DFT results

At the r2SCAN level, monoclinic WVTa3 [C2/m] shows a net magnetization of 0.0 μ_B/atom.
At the r2SCAN level, Hf3Ge2P [Immm] shows an elastic stiffness C44 of 48.0 GPa, an elastic stiffness C55 of 134 GPa and an elastic stiffness C66 of 52.3 GPa.
At the r2SCAN level, the 119Sn Mössbauer resonance in tetragonal Sn2Zn2Ba [I4/mmm] shows a Sn isomer shift relative to CaSnO3 or SnO2 of 1.90 mm/s, a quadrupole splitting (QS) at the Sn site of -0.88 mm/s, an EFG Vzz (Sn) of 10.6 ×10²¹ V/m² and a tin electric field gradient (EFG) asymmetry parameter of 0.00.
According to r2SCAN+rVV10, orthorhombic PdSr2Ba [Cmcm] (remark: metallic, and in good metals electrons carry most of the heat) has a Pugh's ratio B/G of 2.03, a longitudinal sound velocity of 2.60 km/s, a vt of 1.42 km/s, a mean acoustic wave velocity of 1.58 km/s, a Debye temperature (ΘD) of 137 K and a minimal lattice thermal conductivity (k_min) of 0.25 W m-1 K-1.
At the r2SCAN+rVV10 level, hexagonal tantalum diselenide [P-6m2] shows a fractional change in magnetic moment per fractional change in volume of 0.64 and an inverse volume compressibility of 35.8 GPa. Measurements on TaSe2 (phase not stated) find a bulk modulus of 44 GPa.
According to r2SCAN+rVV10 shifted to the HSE06 gap, triclinic SbI5Cl6 [P-1] has a principal index of refraction at λ = 589 nm with vibration direction 27° from c of 1.92, a real part of the refractive index at 589 nm with the electric field 37° off the b axis of 2.53 and a refractive index at 589 nm in a direction 30° from the a axis of 2.86.
At the r2SCAN+rVV10 level, tetragonal Y5PTe4 [I4/mmm] shows a density of states at the Fermi energy including spin-orbit interaction of 0.41 per eV per atom.
According to r2SCAN, monoclinic Sn2IrLa2 [C2/m] has an ε1 at 633 nm of 4.7 and an imaginary permittivity ε″ at 633 nm of 14.
According to r2SCAN+rVV10, ZrS3 [P21/m] has an elastic stiffness C46 of 0.8 GPa.
At the r2SCAN level, tetragonal Pt9TiMg2 [P4/mmm] shows an ε1 at 633 nm of -0.12 and an imaginary permittivity ε″ at 633 nm of 47.
According to r2SCAN, monoclinic CsLiSO3·2H2O [Cm] has a calculated minimum direct band gap of 5.43 eV.
According to r2SCAN, rhombohedral Al2Zn3Ag6 [R-3m] has a mean Bader effective charge QB of Ag of -0.32 e, a mean Bader effective charge QB of Zn of 0.19 e and a mean Bader effective charge QB of Al of 0.69 e.
At the r2SCAN+U shifted to the HSE06 gap level, tetragonal MnSr2Si2O7 [P-421m] shows a lowest photon energy with direct absorption coefficient α_dir ≥ 1 μm⁻¹ of 6.20 eV, a calculated optical absorption onset relative to Eg of 1.85 eV, a lowest photon energy with direct absorption coefficient α_dir ≥ 10 μm⁻¹ of 6.93 eV, a coefficient of direct absorption for 589 nm light of 0.00 per μm and a photovoltaic efficiency limit of a 0.5 μm film from direct optical transitions of 0.0 %.
According to r2SCAN+rVV10 shifted to the HSE06 gap, triclinic SbH3SO4F6 [P-1] has a lowest photon energy with direct absorption coefficient α_dir ≥ 1 μm⁻¹ of 7.42 eV, a calculated optical absorption onset relative to Eg of 0.64 eV, a lowest photon energy with direct absorption coefficient α_dir ≥ 10 μm⁻¹ of 8.19 eV, a coefficient of direct absorption for 589 nm light of 0.00 per μm and a photovoltaic efficiency limit of a 0.5 μm film from direct optical transitions of 0.0 %.
According to r2SCAN, tetragonal AuPt2Hf2 [P4/mbm] has a R(450 nm) of 42 %, a R(550 nm) of 46 %, a R(633 nm) of 47 % and a R(650 nm) of 49 %.
According to r2SCAN+rVV10, C5H6NO7V3 [P21] has a mh* along b of 23 mₑ.